At the diffusion Monte Carlo on cohesion (with LDA's fixed nodes) level, AlPS$_{4}$ (No. 112) shows a cohesive energy by diffusion Monte Carlo of 3.80 eV per atom.

At the HSE06 hybrid DFT level, NaLu$_{2}$HF$_{6}$ (No. 12) shows an energy of formation of -3.46 eV per atom.

At the RPBE against the same mixture level, ordered Cs$_{0.5}$Rb$_{0.5}$Au (No. 15) (compare: mixture) shows an energy in RPBE above the mixture of its competing phases of 49 meV per atom.

According to GGA-PBE, Gd$_{2}$NbB$_{6}$ (No. 191) has a volume of 11.1 Å³ per atom.

At the DFT-LDA level, LaRuSi (No. 129) (compare: unasked) shows a computed band gap in LDA of 0.00 eV.

According to r2SCAN meta-GGA, MoOsIr (P21/m) has a bulk modulus of 361 GPa.

According to r2SCAN meta-GGA, Cs$_{2}$CuBr$_{4}$ (No. 62) has a computed least direct gap of 0.65 eV.

According to r2SCAN meta-GGA, Fe$_{2}$CuGe$_{2}$ (No. 51) has an energy of formation of 0.01 eV per atom.

At the r2SCAN meta-GGA level, CsTaCl$_{6}$ (No. 132) shows a density of 3.10 g/cm³, an energy above competing phases of 50 meV/atom and a cohesive energy of 3.86 eV/atom.

At the r2SCAN+U level, CrV$_{5}$O$_{6}$ (No. 166) shows a volume of 10.7 Å³ per atom.

At the r2SCAN meta-GGA level, Mn5PtGa3 (C2/m) shows a density of 8.60 g/cm³, a cohesive energy of 3.70 eV/atom and a states at Fermi level of 0.47 per eV per atom.

According to r2SCAN meta-GGA, OsIr$_{4}$Cu$_{3}$ (No. 187) has a volume of 13.4 Å³ per atom.

According to r2SCAN meta-GGA, Na2SrCdSb2 (Pmc21) has a volume of 29.1 Å³ per atom.

At the r2SCAN+U+rVV10 level, LiTl$_{2}$FeCl$_{6}$ (No. 166) shows a net moment of 0.00 μB per atom.

At the r2SCAN+rVV10 level, KTaSe$_{3}$ (No. 12) (spin polarization neglected) shows a shear modulus of 19 GPa and a Young's modulus of 47.7 GPa.

At the r2SCAN+U+rVV10 level, MnO(OH) (No. 4) shows a net moment of 1.00 μB per atom.

At the r2SCAN meta-GGA level, K$_{2}$Pb$_{2}$Si$_{2}$O$_{9}$ (No. 63) shows a volume of 14.7 Å³ per atom.

At the DD-RSH-CAM with spin-orbit coupling level, TlPbBr$_{2}$Cl (No. 63) shows a computed band gap of 3.58 eV.

At the r2SCAN meta-GGA level, LiLuGe (No. 186) shows a net moment of 0.00 μB per atom.

At the r2SCAN+D4 level, PTeCl (P63mc) shows an energy of formation of -0.20 eV per atom.

At the HSE06 hybrid DFT level, BiGaO3 (Cm) shows a computed band gap of 3.26 eV.

At the r2SCAN meta-GGA level, SrMnO$_{4}$ (No. 62) shows a density of 3.84 g/cm³, an energy above competing phases of 73 meV/atom and a cohesive energy of 4.85 eV/atom.

At the r2SCAN+rVV10 level, SrMgSiS$_{4}$ (No. 82) shows a density of 2.75 g/cm³ and a cohesive energy of 4.52 eV/atom.

According to r2SCAN+rVV10, monoclinic RbNaSb₂O₆ (C2/m, No. 12) has a bulk modulus of 54 GPa.

At the r2SCAN+U level, Cs$_{2}$Mn$_{2}$V$_{2}$O$_{9}$ (No. 166) shows a volume of 17.4 Å³ per atom.

At the r2SCAN+U level, CrWO$_{3}$F$_{3}$ (No. 1) shows a bulk modulus of 32 GPa.

According to GGA-PBE, Ta$_{2}$WCo$_{2}$B$_{4}$ (No. 12) has a volume of 10.2 Å³ per atom.

According to r2SCAN meta-GGA, CoCr4VS8 (P2/m) has a largest atomic moment of 2.64 μB, a magnetisation of 0.00 T and a lead of parallel spins over the best other order of -71 meV per magnetic atom.

According to r2SCAN meta-GGA, Li$_{4}$BN$_{2}$I (No. 141) has an energy of formation of -1.02 eV per atom.

According to r2SCAN linear response, mean field, NiTcO$_{3}$ (No. 161) has a mean-field Néel temperature by linear response of 546 K.

At the r2SCAN meta-GGA level, Ba3Ti2O7 (C2) shows a volume of 17.7 Å³ per atom.

According to r2SCAN+rVV10, HoYO$_{2}$Br$_{2}$ (No. 85) (remark: 4f moments left out) has a net moment of 0.00 μB per atom.